First-principles data

InGaZnO₄ (amorphous, low density, 4.75 g/cm³), O atom (bonded to 2 Ga and 1 Zn at 1.82 to 1.95 Å), defect-free, quenched sample 2 | LAK on r2SCAN geometries (remark: such values missed their lab check; a learned potential made the glass) | ¹⁷O NMR quadrupolar coupling parameter C_Q: 4.81 MHz